First-principles data

## In2AlNP2(11-20) surface in P3m1, d_slab = 5.8 Å
PBEsol+D3(BJ) results
remark: doubtful: it includes the strain energy of another functional's geometry
surface energy: 1.1 J/m²

## VSn2(010) surface in Fddd, d_slab = 7.1 Å
PET-OMat-S (machine-learned potential) results
surface energy: 1.0 J/m²